Compound, Case, Method, Remark, Activation barrier (from the start of the path) [eV]
bare W(110) surface, "reaction RuO4 → RuO3* + O* (dissociative adsorption), slab model with a 1.13 nm² lateral cell", RPBE//r2SCAN+rVV10, r2SCAN+rVV10 missed its lab check on barriers; a higher saddle may lie on the way; a lower path may exist; a structure isn't fully relaxed; its electronic state is in doubt; other bonds change too; the path was followed in a higher electronic state; the saddle covers only a later part of the step, 3.16